First-principles data

## am-Ga2O3, O atom (bonded to 3 Ga; 3.01 Å from the defect) at an O vacancy holding one H (charge +1; as H on metal; the missing O was bonded to 3 Ga; nearest metals Ga at 1.7 Å, Ga at 1.9 Å, Ga at 2.8 Å, Ga at 2.9 Å and Ga at 3.2 Å)
HSE06 on r2SCAN geometries results
remark: such values missed their lab check; a learned potential made the glass
C_Q (e²qQ/h) of ¹⁷O: 5.73 MHz

## amorphous In-Ga mixed oxide with a molar In-to-Ga ratio of 1:2, O atom (bonded to 1 In and 2 Ga; 2.71 Å from the defect) at an O vacancy holding one H (charge +1; as H on metal; the missing O was bonded to 2 Ga; nearest metals Ga at 1.8 Å, Ga at 2.0 Å, Ga at 2.7 Å, In at 3.3 Å and In at 3.6 Å)
HSE06 on r2SCAN geometries results
remark: such values missed their lab check; a learned potential made the glass
C_Q (e²qQ/h) of ¹⁷O: 5.56 MHz

## amorphous Ga-Zn oxide (Ga:Zn = 5:1), O atom (bonded to 2 Ga and 1 Zn; 2.60 Å from the defect) at an O vacancy (charge +2; the missing O was bonded to 2 Ga and 1 Zn; nearest metals Zn at 2.1 Å, Ga at 2.4 Å, Ga at 2.6 Å, Ga at 2.9 Å and Ga at 3.2 Å)
DFT-r2SCAN results
remark: such values missed their lab check; a learned potential made the glass
C_Q (e²qQ/h) of ¹⁷O: 4.86 MHz
ηQ: 0.63

## InGaZnO4 (amorphous, low density, 4.75 g/cm³), O atom (bonded to 2 In and 1 Ga; to 2 In, 1 Ga and 1 Zn without the defect; 2.73 Å from the defect) at an O vacancy holding two H (charge 0; as two H on metals; the missing O was bonded to 2 In, 1 Ga and 1 Zn; nearest metals In at 2.0 Å, Ga at 2.3 Å, Zn at 2.6 Å, In at 2.6 Å and Zn at 3.5 Å)
HSE06 on r2SCAN geometries results
remark: such values missed their lab check; a learned potential made the glass; includes a lasting rearrangement of the glass
C_Q (e²qQ/h) of ¹⁷O: 3.30 MHz

## amorphous In-Ga mixed oxide with a molar In-to-Ga ratio of 2:1, O atom (bonded to 3 In and 1 Ga at 1.96 to 2.34 Å), defect-free, melt-quenched sample 8
LAK on r2SCAN geometries results
remark: such values missed their lab check; a learned potential made the glass
C_Q (e²qQ/h) of ¹⁷O: 2.80 MHz

## amorphous In-Ga mixed oxide with a molar In-to-Ga ratio of 1:5, O atom (bonded to 3 Ga; 2.02 Å from the defect) at an O vacancy (charge +2; the missing O was bonded to 3 Ga; nearest metals Ga at 1.7 Å, Ga at 2.1 Å, Ga at 2.2 Å, Ga at 2.5 Å and Ga at 3.3 Å)
LAK on r2SCAN geometries results
remark: such values missed their lab check; a learned potential made the glass
C_Q (e²qQ/h) of ¹⁷O: -2.25 MHz

## amorphous Ga-Zn mixed oxide with a molar Ga-to-Zn ratio of 1:5, O atom (bonded to 4 Zn; 3.57 Å from the defect) at an O vacancy (charge +2; the missing O was bonded to 2 Ga and 1 Zn; nearest metals Ga at 1.9 Å, Zn at 2.2 Å, Zn at 3.3 Å, Zn at 3.5 Å and Zn at 3.5 Å)
HSE06 on r2SCAN geometries results
remark: such values missed their lab check; a learned potential made the glass; includes a lasting rearrangement of the glass
C_Q (e²qQ/h) of ¹⁷O: 5.18 MHz

## amorphous In-Zn oxide (In:Zn = 1:5), O atom (bonded to 4 Zn at 1.94 to 2.00 Å) (the 3rd highest in coupling of 3 such), defect-free, quenched sample 3
LAK on r2SCAN geometries results
remark: such values missed their lab check; a learned potential made the glass
C_Q (e²qQ/h) of ¹⁷O: 1.37 MHz

## amorphous In-Zn mixed oxide with a molar In-to-Zn ratio of 1:2, O atom (bonded to 1 In and 3 Zn; 3.31 Å from the defect) at an O vacancy holding one H (charge +1; as H on metal; the missing O was bonded to 2 In and 2 Zn; nearest metals Zn at 2.0 Å, In at 2.1 Å, Zn at 2.1 Å, In at 2.5 Å and Zn at 2.9 Å)
HSE06 on r2SCAN geometries results
remark: such values missed their lab check; a learned potential made the glass
C_Q (e²qQ/h) of ¹⁷O: -1.78 MHz

## amorphous In-Ga mixed oxide with a molar In-to-Ga ratio of 3:1, O atom (bonded to 4 In at 2.11 to 2.28 Å), defect-free, melt-quenched sample 6
r2SCAN with semicore states results
remark: such values missed their lab check; a learned potential made the glass
C_Q (e²qQ/h) of ¹⁷O: -1.26 MHz

## amorphous Ga-Zn mixed oxide with a molar Ga-to-Zn ratio of 1:1, O atom (bonded to 1 Ga and 3 Zn at 1.87 to 2.17 Å), defect-free, melt-quenched sample 7
r2SCAN with semicore states results
remark: such values missed their lab check; a learned potential made the glass
C_Q (e²qQ/h) of ¹⁷O: -2.74 MHz

## amorphous mixed oxide of indium, gallium and zinc in the atomic proportions 4:1:1, O atom (bonded to 3 In at 2.08 Å), defect-free, melt-quenched sample 7
LAK on r2SCAN geometries results
remark: such values missed their lab check; a learned potential made the glass
C_Q (e²qQ/h) of ¹⁷O: 5.22 MHz

## amorphous In-Zn oxide (In:Zn = 1:3), O atom (bonded to 4 Zn at 1.93 to 2.07 Å) (the higher in coupling of 2 such), defect-free, quenched sample 5
LAK on r2SCAN geometries results
remark: such values missed their lab check; a learned potential made the glass
C_Q (e²qQ/h) of ¹⁷O: 1.89 MHz

## amorphous mixed oxide of indium, gallium and zinc in the atomic proportions 1:4:1, O atom (bonded to 3 Ga; 1.99 Å from the defect) at an O vacancy holding one H (charge -1; as H on metal; the missing O was bonded to 1 In and 3 Ga; nearest metals Ga at 1.8 Å, Ga at 2.0 Å, In at 2.5 Å, Ga at 2.5 Å and Ga at 3.1 Å)
DFT-r2SCAN results
remark: such values missed their lab check; a learned potential made the glass; metals trap two of the electrons, and in HSE06 such forms are almost never as stable as charge +1
C_Q (e²qQ/h) of ¹⁷O: 5.14 MHz
ηQ: 0.58

## amorphous Ga-Zn mixed oxide with a molar Ga-to-Zn ratio of 1:2, O atom (bonded to 4 Zn; 3.20 Å from the defect) at interstitial H (charge +1; as a hydroxyl; nearest metals Ga at 2.5 Å, Zn at 2.5 Å, Zn at 2.8 Å, Ga at 3.0 Å and Zn at 3.3 Å)
DFT-r2SCAN results
remark: such values missed their lab check; a learned potential made the glass; includes a lasting rearrangement of the glass
C_Q (e²qQ/h) of ¹⁷O: -2.15 MHz
ηQ: 0.75

## amorphous In-Ga-Zn oxide (In:Ga:Zn = 3:2:1), O atom (bonded to 1 In, 2 Ga and 1 Zn; to 2 Ga and 1 Zn without the defect; 3.82 Å from the defect) at an O vacancy (charge +2; the missing O was bonded to 1 In, 2 Ga and 1 Zn; nearest metals Zn at 2.4 Å, Ga at 2.5 Å, In at 2.8 Å, Ga at 2.9 Å and Ga at 3.5 Å)
DFT-r2SCAN results
remark: such values missed their lab check; a learned potential made the glass
C_Q (e²qQ/h) of ¹⁷O: 3.10 MHz
ηQ: 0.59

## amorphous mixed oxide of indium, gallium and zinc in the atomic proportions 1:3:2, O atom (bonded to 1 In and 2 Ga at 1.79 to 2.17 Å), defect-free, melt-quenched sample 8
r2SCAN with semicore states results
remark: such values missed their lab check; a learned potential made the glass; the sign means little, as η is near 1
C_Q (e²qQ/h) of ¹⁷O: -5.46 MHz

## amorphous In-Ga-Zn oxide (In:Ga:Zn = 2:3:1), O atom (neighbours In at 2.04 Å (which has 5 O), In at 2.10 Å (6 O), In at 2.34 Å (4 O); 1.99 Å from the defect) at an O vacancy holding one H (charge -1; as H on metal; the missing O was bonded to 3 In and 1 Ga; nearest metals Ga at 2.0 Å, In at 2.3 Å, In at 2.3 Å, In at 2.4 Å and Ga at 2.8 Å)
HSE06 on r2SCAN geometries results
remark: such values missed their lab check; a learned potential made the glass; it may ionize in a larger cell; metals trap two of the electrons, and in HSE06 such forms are almost never as stable as charge +1; includes a lasting rearrangement of the glass
C_Q (e²qQ/h) of ¹⁷O: -4.72 MHz
ηQ: 0.43

## amorphous Ga-Zn oxide (Ga:Zn = 2:1), O atom (bonded to 2 Ga and 2 Zn at 1.83 to 2.22 Å), defect-free, quenched sample 3
LAK on r2SCAN geometries results
remark: such values missed their lab check; a learned potential made the glass; the sign means little, as η is near 1
C_Q (e²qQ/h) of ¹⁷O: -2.60 MHz

## amorphous mixed oxide of indium, gallium and zinc in the atomic proportions 3:1:1, O atom (bonded to 1 In, 1 Ga and 1 Zn; 2.92 Å from the defect) at an O vacancy with one H 3.9 Å away (charge +1; as H on metal; the missing O was bonded to 1 In and 3 Zn; the metals nearest to the vacant site are Zn at 2.0 Å, Zn at 2.1 Å, Zn at 2.4 Å, In at 2.5 Å and In at 3.0 Å)
DFT-r2SCAN results
remark: such values missed their lab check; a learned potential made the glass
C_Q (e²qQ/h) of ¹⁷O: 4.61 MHz
ηQ: 0.42

## amorphous In-Zn mixed oxide with a molar In-to-Zn ratio of 5:1, O atom (bonded to 3 In; 2.24 Å from the defect) at an O vacancy (charge +2; the missing O was bonded to 3 In; nearest metals In at 2.5 Å, In at 2.6 Å, In at 2.6 Å, In at 3.4 Å and In at 3.4 Å)
HSE06 on r2SCAN geometries results
remark: such values missed their lab check; a learned potential made the glass; the sign means little, as η is near 1
C_Q (e²qQ/h) of ¹⁷O: 2.86 MHz

## amorphous mixed oxide of indium, gallium and zinc in the atomic proportions 5:1:6, O atom (bonded to 1 In, 1 Ga and 2 Zn; 2.58 Å from the defect) at interstitial H (charge -1; as H on metal; nearest metals In at 1.9 Å, In at 2.1 Å, Zn at 2.7 Å, Zn at 2.9 Å and In at 3.1 Å)
DFT-r2SCAN results
remark: such values missed their lab check; a learned potential made the glass; usually not the lowest form at this charge
C_Q (e²qQ/h) of ¹⁷O: -3.96 MHz
ηQ: 0.69

## amorphous In-Zn mixed oxide with a molar In-to-Zn ratio of 2:1, O atom (neighbours Zn at 2.01 Å (which has 3 O), Zn at 2.02 Å (4 O), In at 2.24 Å (5 O), In at 2.28 Å (6 O); 2.65 Å from the defect) at an O vacancy with one H 2.7 Å away (charge -1; as H on metal; the missing O was bonded to 3 In and 1 Zn; the metals nearest to the vacant site are In at 1.5 Å, In at 2.1 Å, Zn at 2.2 Å, In at 2.4 Å and In at 3.7 Å)
LAK on r2SCAN geometries results
remark: such values missed their lab check; a learned potential made the glass; it may ionize in a larger cell; metals trap two of the electrons, and in HSE06 such forms are almost never as stable as charge +1
C_Q (e²qQ/h) of ¹⁷O: -2.39 MHz
ηQ: 0.68

## amorphous mixed oxide of indium, gallium and zinc in the atomic proportions 1:2:1, O atom (bonded to 2 Ga and 2 Zn at 1.85 to 2.17 Å), defect-free, melt-quenched sample 8
LAK on r2SCAN geometries results
remark: such values missed their lab check; a learned potential made the glass
C_Q (e²qQ/h) of ¹⁷O: -1.85 MHz

## amorphous In-Zn oxide (In:Zn = 1:1), O atom (bonded to 3 In and 1 Zn; 2.87 Å from the defect) at an O vacancy holding two H (charge +2; as one H on metal and a hydroxyl; the missing O was bonded to 3 In and 1 Zn; nearest metals Zn at 1.8 Å, In at 2.2 Å, In at 2.3 Å, In at 2.8 Å and In at 3.0 Å)
LAK on r2SCAN geometries results
remark: such values missed their lab check; a learned potential made the glass
C_Q (e²qQ/h) of ¹⁷O: -0.83 MHz

## amorphous mixed oxide of indium, gallium and zinc in the atomic proportions 1:3:6, O atom (bonded to 2 Ga and 1 Zn; 2.87 Å from the defect) (the lower in coupling of 2 such) at an O vacancy holding one H (charge +1; as H on metal; the missing O was bonded to 1 Ga and 3 Zn; nearest metals Ga at 1.8 Å, Zn at 2.0 Å, Zn at 2.3 Å, Zn at 2.8 Å and Ga at 3.4 Å)
DFT-r2SCAN results
remark: such values missed their lab check; a learned potential made the glass
C_Q (e²qQ/h) of ¹⁷O: 4.86 MHz
ηQ: 0.42

## amorphous mixed oxide of indium, gallium and zinc in the atomic proportions 3:1:2, O atom (bonded to 3 In and 1 Zn; 2.93 Å from the defect) at an O vacancy with one H 4.0 Å away (charge -1; as H on metal; the missing O was bonded to 2 In and 2 Zn; the metals nearest to the vacant site are In at 1.3 Å, In at 1.7 Å, In at 2.8 Å, Zn at 3.8 Å and Ga at 3.8 Å)
LAK on r2SCAN geometries results
remark: such values missed their lab check; a learned potential made the glass; metals trap two of the electrons, and in HSE06 such forms are almost never as stable as charge +1
C_Q (e²qQ/h) of ¹⁷O: 0.97 MHz